DFT results

## tetragonal K2SnCl6 (space group P4/mnc), +3.6% biaxial strain in the (001) plane, other dimensions held
PET-OMAD-S (machine-learned potential) results
energy relative to the unstrained cell: 4.722 meV/atom
mean in-plane stress, positive in tension: 0.659 GPa

## Al<sub>5</sub>InN<sub>6</sub> (space group #157)
DFT-PBE results
volume: 11.4 Å³ per atom

## Pb4SnS3Te2 (space group I4mm), -1.5% biaxial strain in the (001) plane
DFT (LDA) results
energy relative to the unstrained cell: 5.601 meV/atom
mean in-plane stress, positive in tension: -2.123 GPa

## Si<sub>5</sub>Sn (space group #155)
PET-MAD-S 1.6 (machine-learned potential) results
remark: without LO-TO splitting
top optical phonon: 270 cm⁻¹

## Sn<sub>3</sub>GeO<sub>8</sub> (space group #3), +2% uniaxial strain along [010], other dimensions held
DFT-PBEsol results
mean electron mass: 0.16 electron masses

## TiRuNi<sub>2</sub>Si<sub>8</sub> (space group #65), at 16 GPa
revPBE results
density of states within about 0.4 eV of the Fermi level: 0.278 states/eV per atom

## HgZnSe<sub>2</sub> (space group #160)
MACE-MPA-0+D3(BJ) (machine-learned potential) results
shear modulus (Hill average): 15.30 GPa
Young's modulus (Hill average): 41.87 GPa
elastic constant C11: 76.91 GPa
elastic constant C12: 39.01 GPa
elastic constant C13: 38.08 GPa
elastic constant C33: 96.49 GPa

## TiW3O8 (space group P2/m)
DFT-PBEsol results
volume: 10.9 Å³ per atom

## NbSSe (space group #156)
AM05 results
remark: doubtful
density of states within about 0.4 eV of the Fermi level: 0.686 states/eV per atom

## LiCo<sub>3</sub>O<sub>6</sub> (space group #12), +2% biaxial strain in the (001) plane
vdW-DF-C09 results
net moment: 0.20 μB per atom

## Pb<sub>2</sub>SSe, 2D sheet, +0.5% biaxial strain in its plane
DFT-PBEsol results
remark: doubtful
hole mass (harmonic mean over directions): 0.170 m_e

## hafnium titanate (space group #31), at 5 GPa
DFT-r2SCAN results
remark: doubtful
mean electron mass: 1.57 electron masses